Simulation summary

Q: What does PBEsol give for AlAsBi3In3 (Pmm2)?
A: The bulk modulus is 41 GPa.

Q: What does HSE06 give for HfAuMg2 (F-43m)?
A: The bulk modulus is 91 GPa.

Q: What does MACE-MPA-0+D3(BJ) (machine-learned potential) give for Cu2SSc2SeTe2 (C2)?
A: The bulk modulus is 62 GPa.

Q: What does PBEsol give for B4ScV (P6/mmm)?
A: The bulk modulus is 244 GPa.

Q: What does GFN1-xTB (tight binding) give for Pd7Zn (Fm-3m)?
A: The bulk modulus is 124 GPa.

Task: estimate the PBEsol result for La2PtSe (R-3m).
Answer: bulk modulus 71 GPa

Q: What does HSE06 give for AsBi2Y3 (P-3m1)?
A: The bulk modulus is 65 GPa.

Q: What does MACE-MPA-0 (machine-learned potential) give for LaO6RuSr2 (R-3) (remark: not the ground state)?
A: The bulk modulus is 115 GPa.

Q: What does PBEsol give for chalcopyrite CuInS2 (I-42d)?
A: The bulk modulus is 76 GPa.
Measurements on it find a bulk modulus of 71.1 GPa (chalcopyrite).

Q: What does PET-OMat-S (machine-learned potential) give for GaGeLa2Zn2 (P-6m2)?
A: The bulk modulus is 62 GPa.

Task: estimate the PET-MAD-S 1.6 (machine-learned potential) result for MoNbW2 (Fm-3m).
Answer: bulk modulus 189 GPa

Task: estimate the MACE-MPA-0 (machine-learned potential) result for RhTi4 (R-3m).
Answer: bulk modulus 151 GPa

Q: What does PET-OMat-S (machine-learned potential) give for B2La2NiPtRh4 (I4/mmm)?
A: The bulk modulus is 158 GPa.

Task: estimate the PBEsol result for CuIr2Rh (Pmm2).
Answer: bulk modulus 302 GPa

Task: estimate the PET-OMat-S (machine-learned potential) result for Al3Ga2IrSc3 (P-62m).
Answer: bulk modulus 99 GPa

Task: estimate the PET-OMAD-S (machine-learned potential) result for GeSi4C4Sn (I-4).
Answer: bulk modulus 158 GPa

Q: What does HISS give for MgCd5S2Te4 (P3m1)?
A: The bulk modulus is 47 GPa.

Q: What does PBEsol give for CN3Zr4 (Amm2)?
A: The bulk modulus is 228 GPa.

Q: What does PBEsol+D3 give for FI2La (P6_3/mmc)?
A: The bulk modulus is 32 GPa.

Q: What does PET-OMAD-S (machine-learned potential) give for Mn (Fm-3m)?
A: The bulk modulus is 277 GPa.
In experiments on Mn (α, I-43m), the bulk modulus is 120 GPa.

Task: estimate the PET-OMAD-S (machine-learned potential) result for AlLiSn (F-43m) (keeping the LiAlGe lattice).
Answer: bulk modulus 105 GPa

Task: estimate the PBEsol result for AlGe2InSr (P3m1).
Answer: bulk modulus 53 GPa

Task: estimate the PET-MAD-S 1.6 (machine-learned potential) result for B3N4Ti (Pm).
Answer: bulk modulus 231 GPa

Task: estimate the PET-MAD-S 1.6 (machine-learned potential) result for HfN6WZr4 (P3m1).
Answer: bulk modulus 236 GPa